Simulation summary

Task: estimate the SCAN+rVV10 result for triclinic C24 Mo13 Si2 Ti13 in P1, No. 1 (dopants far apart) (remark: doubtful: the cells may differ in a second way, such as a distortion that only some of them made, so their differences needn't come from the stated change).
Answer: density of states within about 0.4 eV of the Fermi level 0.110 states/eV per atom

Q: What does hybrid DFT (HSE06) give for a tantalum dopant on a titanium site (Ta_Ti) in tetragonal titanium nickel germanide TiNiGe in P4/nmm, No. 129 (site fraction 1/8)?
A: The density of states within about 0.4 eV of the Fermi level is 0.353 states/eV per atom.

Q: What does hybrid DFT (HSE06) give for a copper dopant on a gold site (Cu_Au) in tetragonal intermetallic Pd2AuZn in P4/mmm, No. 123 (site fraction 1/8)?
A: The density of states within about 0.4 eV of the Fermi level is 0.196 states/eV per atom.

Q: What does DFT-PBEsol give for a neutral vacant vanadium site (Va_V) in cubic intermetallic V2MoCr in Fm-3m, No. 225 (32-atom host supercell)?
A: The density of states within about 0.4 eV of the Fermi level is 0.963 states/eV per atom.

Q: What does HSEsol give for a neutral carbon interstitial (C_i) in cubic intermetallic Nb6PdGa in Pm-3, No. 200 (32-atom host supercell)?
A: The density of states within about 0.4 eV of the Fermi level is 0.840 states/eV per atom.

Q: What does DFT (r2SCAN) give for monoclinic scandium lead germanide Sc4Pb3Ge5 in Cm, No. 8?
A: The density of states within about 0.4 eV of the Fermi level is 0.459 states/eV per atom, the shear modulus (Hill average) is 36.89 GPa, the Young's modulus (Hill average) is 94.34 GPa, the highest zone-centre vibration of the computed cell is 229.8 cm⁻¹, the energy of mixing from ScGe2 and ScPb2 in the Cmcm structure is 104.6 meV/atom and the Poisson's ratio (Hill average) is 0.279.

Task: estimate the hybrid DFT (HSE06) result for La substituting for Sr in SrTiVO5 in C2/c (1 in 4).
Answer: density of states within about 0.4 eV of the Fermi level 0.097 states/eV per atom, spin polarisation near the Fermi level 97.21 %, net spin moment of the cell 5 μB and largest spin moment on one atom 0.953 μB

Q: What does optB86b-vdW give for tetragonal Ge5 La8 Sb1 in I-4, No. 82?
A: The density of states within about 0.4 eV of the Fermi level is 0.672 states/eV per atom.

Task: estimate the r²SCAN+SOC result for orthorhombic strontium zinc germanide Sr2Zn5Ge3 in Cmm2, No. 35.
Answer: density of states within about 0.4 eV of the Fermi level 0.238 states/eV per atom

Q: What does DFT-PBEsol give for a neutral vacant scandium site (Va_Sc) in tetragonal magnesium scandium zirconium oxide MgSc2ZrO in P4/mmm, No. 123 (40-atom host supercell)?
A: The density of states within about 0.4 eV of the Fermi level is 0.666 states/eV per atom.

Q: What does BLYP give for a nickel dopant on a platinum site (Ni_Pt) (11-fold site) in trigonal platinum germanide Pt2Ge in P31m, No. 157 (site fraction 1/18)?
A: The density of states within about 0.4 eV of the Fermi level is 0.243 states/eV per atom.

Q: What does r²SCAN+SOC give for cubic intermetallic ZrPtIn in F-43m, No. 216?
A: The density of states within about 0.4 eV of the Fermi level is 1.159 states/eV per atom.

Task: estimate the DFT-PBEsol result for P substituting for N in Hf4BN2 in Cmcm (1 in 12).
Answer: density of states within about 0.4 eV of the Fermi level 0.391 states/eV per atom

Q: What does DFT (r2SCAN) give for orthorhombic Cu1 N6 O12 Pb1 Tl2 in Fmmm, No. 69 (remark: doubtful: the average over energy may be far from the value at the Fermi level itself, and can even change the other way)?
A: The density of states within about 0.4 eV of the Fermi level is 0.097 states/eV per atom and the spin polarisation near the Fermi level is -79.50 %.

Q: What does DFT-PBEsol give for a titanium dopant on a manganese site (Ti_Mn) in cubic intermetallic V6MnIn in Pm-3, No. 200 (site fraction 1/4)?
A: The density of states within about 0.4 eV of the Fermi level is 1.078 states/eV per atom.

Q: What does SOGGA give for cubic magnesium ruthenium cobalt silicide MgRuCoSi in F-43m, No. 216?
A: The density of states within about 0.4 eV of the Fermi level is 0.677 states/eV per atom.

Task: estimate the r²SCAN+rVV10 result for a platinum dopant on a palladium site (Pt_Pd) in monoclinic intermetallic Sc3Pd2Zn7 in C2/m, No. 12 (site fraction 1/6).
Answer: density of states within about 0.4 eV of the Fermi level 0.683 states/eV per atom

Q: What does hybrid DFT (HSE06) give for cubic intermetallic TiNbV4 in F-43m, No. 216?
A: The density of states within about 0.4 eV of the Fermi level is 1.406 states/eV per atom.

Task: estimate the hybrid DFT (HSE06) result for neutral gold on the lanthanum site (Au_La) in tetragonal intermetallic La2Rh3AuGa4 in P-4m2, No. 115 (30-atom host supercell).
Answer: density of states within about 0.4 eV of the Fermi level 0.508 states/eV per atom

Task: estimate the optPBE-vdW result for orthorhombic zirconium silver silicide ZrAg2Si2 in Fmmm, No. 69.
Answer: density of states within about 0.4 eV of the Fermi level 0.360 states/eV per atom

Task: estimate the hybrid DFT (HSE06) result for a calcium dopant on a lanthanum site (Ca_La) in rhombohedral LaNiO3 (site fraction 1/8) (remark: doubtful: the k-mesh, or the interpolation on it, may be too coarse).
Answer: density of states within about 0.4 eV of the Fermi level 0.072 states/eV per atom

Task: estimate the DFT-PBEsol result for tetragonal intermetallic MgLa2Cu3Zn4 in P-4m2, No. 115.
Answer: density of states within about 0.4 eV of the Fermi level 0.699 states/eV per atom

Q: What does mBEEF give for an antimony dopant on a sulfur site (Sb_S) (site 1 of 6) in trigonal niobium tungsten molybdenum sulfide NbWMoS6 in P3m1, No. 156 (site fraction 1/24)?
A: The density of states within about 0.4 eV of the Fermi level is 0.219 states/eV per atom.

Q: What does r²SCAN+SOC give for monoclinic intermetallic Ru2Cu3Al5 in C2/m, No. 12?
A: The density of states within about 0.4 eV of the Fermi level is 0.296 states/eV per atom.